C5H7BrO2 (space group P212121) was studied in r2SCAN+rVV10, where its calculated minimum direct energy gap equals 4.14 eV. Within DFT-r2SCAN, Nb3Mo2Au (space group P4/mmm) is found to have a Re ε_r at 633 nm wavelength of -6.1 and an imaginary part of the relative permittivity at 633 nm of 34. Within DFT-HSE06, C3H7N2O4PS (space group P21/c) is found to have a calculated minimum direct energy gap of 4.76 eV and a calculated fundamental gap including spin–orbit effects of 4.76 eV. CaZnCo2F8 (space group Cmmm) was studied in r2SCAN+U, where its Pugh's ratio B/G equals 3.35, its longitudinal sound velocity v_L equals 5.89 km/s, its S-wave velocity V_S equals 2.72 km/s, its Debye velocity equals 3.06 km/s, its T_Debye equals 392 K and its theoretical minimum κ_L equals 1.2 W/(m·K). CaMn2C2 (space group Fddd) was studied in DFT-r2SCAN, where its avg. Bader vol. (Ca) equals 12.4 Å³, its avg. Bader vol. (Mn) equals 10.3 Å³ and its avg. Bader vol. (C) equals 13.8 Å³. ScZrSe2 (space group Imm2) was studied in DFT-HSE06, where its calculated energy gap equals 0.00 eV. Within DFT-r2SCAN, ordered BaGa1.5Al0.5 (space group Cm) is found to have a mean interband ε″ (800–2500 nm) of 25. MnIr6In5 (space group Cmmm) was studied in DFT-r2SCAN, where its volume equals 16.3 Å³/atom. Within DFT-r2SCAN, ScPd2In7 (space group I4/mmm) (remark: metallic, and in good metals electrons carry most of the heat) is found to have a Pugh's ratio B/G of 2.36, a longitudinal sound velocity v_L of 3.92 km/s, a S-wave velocity V_S of 2.04 km/s, a Debye velocity of 2.28 km/s, a T_Debye of 242 K and a theoretical minimum κ_L of 0.56 W/(m·K). Ca2CdBiP (space group Cmc21) was studied in r2SCAN+rVV10, where its energy spacing of the two uppermost valence bands equals 0.08 eV. YAu2Al4Si (space group P4/nmm) was studied in DFT-r2SCAN, where its avg. Bader vol. (Y) equals 16.2 Å³, its avg. Bader vol. (Au) equals 35.8 Å³, its avg. Bader vol. (Al) equals 7.8 Å³ and its avg. Bader vol. (Si) equals 28.2 Å³. Cs2Hg2P2Se6 (space group C2/m) was studied in r2SCAN+rVV10, where its 5p orbital population per Cs atom (occupied states) equals 6.0, its centre of gravity of the occupied Cs 5p states with respect to the top of the valence band equals -8.29 eV, its 5d orbital population per Hg atom (occupied states) equals 9.9, its centre of gravity of the occupied Hg 5d states with respect to the top of the valence band equals -6.91 eV, its 3p orbital population per P atom (occupied states) equals 3.0 and its 4p orbital population per Se atom (occupied states) equals 4.6. Within DFT-r2SCAN, WNi4Pt (space group F-43m) is found to have a principal component of the electric field gradient at the tungsten site of 0.00 ×10²¹ V/m², a principal component of the electric field gradient at the nickel site of -2.84 ×10²¹ V/m², an asymmetry parameter of the electric field gradient at Ni of 0.00, a magnitude of C_Q(Ni) of 11.1 MHz, a highest zero-field quadrupole resonance frequency of the Ni nuclei of 5.56 MHz and a principal component of the electric field gradient at the platinum site of 0.00 ×10²¹ V/m². La2Pd9In (space group Cmmm) was studied in DFT-r2SCAN, where its magnitude of C_Q(In) equals 300 MHz and its highest zero-field quadrupole resonance frequency of the In nuclei equals 46.7 MHz. Within DFT-r2SCAN, Ca3Cu6As5 (space group Pmmn) is found to have a distance between the nearest copper and arsenic atoms of 2.41 Å, a NN Cu–Cu separation of 2.49 Å and a distance between the nearest calcium and arsenic atoms of 3.02 Å. CmSb3S6 (space group P21/m) was studied in r2SCAN+rVV10, where its formation energy relative to the convex hull equals 3 meV atom⁻¹, its cohesive energy (E_coh) equals 3.91 eV per atom, its ρ equals 5.40 g/cm^3, its total magnetic moment equals 0.00 μB per formula unit and its E_form (SOC) equals -0.795 eV per atom. Within DFT-r2SCAN, Zr2GeSb (space group R-3m) is found to have a wavelength at the reflectance minimum of 440 nm and a R at the reflectance dip of 45 %. Within DFT-r2SCAN, SrAu6Ge2 (space group P4/mmm) is found to have a 450 nm reflectance of 59 %, a 550 nm reflectance of 61 %, a 633 nm reflectance of 61 % and a 650 nm reflectance of 61 %. K3CeCl6 (space group R-3) was studied in DFT-HSE06, where its maximum absolute site-projected moment within Ce spheres equals 0.98 Bohr magnetons. Y2Pt3AuAl4 (space group P-4m2) was studied in DFT-r2SCAN, where its interband contribution to ε_2 at 0.5 eV equals 101, its interband contribution to ε_2 at 0.75 eV equals 47, its interband contribution to ε_2 at 1 eV equals 32, its interband contribution to ε_2 at 1.25 eV equals 19, its interband contribution to ε_2 at 1.5 eV equals 18 and its interband contribution to ε_2 at 2 eV equals 13. Within DFT-r2SCAN, Ta3WCr8 (space group P3m1) is found to have a mean atoms-in-molecules (AIM) charge on Ta of 0.79 e, a mean atoms-in-molecules (AIM) charge on W of -0.34 e and a mean atoms-in-molecules (AIM) charge on Cr of -0.25 e. Within DFT-r2SCAN, HoIrF7 (space group P21) is found to have a distance between the nearest iridium and fluorine atoms of 1.92 Å and a distance between the nearest holmium and fluorine atoms of 2.13 Å. Within DFT-r2SCAN, ScAlGe (space group Cmcm) is found to have an interband contribution to ε_2 at 0.5 eV of 20, an interband contribution to ε_2 at 0.75 eV of 25, an interband contribution to ε_2 at 1 eV of 31, an interband contribution to ε_2 at 1.25 eV of 27, an interband contribution to ε_2 at 1.5 eV of 26 and an interband contribution to ε_2 at 2 eV of 22. Within DFT-r2SCAN, Ti2Co2Sn (space group R-3m) is found to have a CIELAB lightness L* of 78, a redness (a*) of 1, a b* of -2 and a chroma in the CIE L*a*b* colour space of 2. BaLaAu2Zn2 (space group P-3m1) was studied in DFT-r2SCAN, where its interband contribution to ε_2 at 3 eV equals 4.2 and its interband contribution to ε_2 at 5 eV equals 7.9. Ra2SrUO6 (space group P21/c) was studied in DFT-r2SCAN, where its 6d orbital population per U atom (occupied states) equals 1.8, its centre of gravity of the occupied U 6d states with respect to the top of the valence band equals -2.64 eV, its 5f orbital population per U atom (occupied states) equals 2.5, its centre of gravity of the occupied U 5f states with respect to the top of the valence band equals -1.50 eV, its 2p orbital population per O atom (occupied states) equals 4.9 and its centre of gravity of the occupied O 2p states with respect to the top of the valence band equals -1.51 eV. Within r2SCAN+rVV10, YSnOSe2 (space group P4/nmm) is found to have an interband contribution to ε_2 at 3 eV of 7.1 and an interband contribution to ε_2 at 5 eV of 8.6. ordered AuTe0.5Se0.5 (space group Cm) was studied in DFT-HSE06, where its calculated energy gap equals 0.00 eV. ordered Mg0.5Zn0.5Ru (space group P4mm) was studied in DFT-r2SCAN, where its volume equals 14.5 Å³/atom. BaAl2SiS6 (space group P1) was studied in DFT-r2SCAN, where its Pugh's ratio B/G equals 1.82, its longitudinal sound velocity v_L equals 4.66 km/s, its S-wave velocity V_S equals 2.62 km/s, its Debye velocity equals 2.92 km/s, its T_Debye equals 305 K and its theoretical minimum κ_L equals 0.68 W/(m·K). YFe3Ge2 (space group C2/m) was studied in DFT-r2SCAN, where its ρλ product along the least favorable axis equals 26.6 ×10⁻¹⁶ Ω m² and its transport spin polarization equals 52 %. Within DFT-HSE06, ordered AgTa0.5Nb0.5O3 (space group P4/mmm) is found to have a calculated energy gap of 2.78 eV.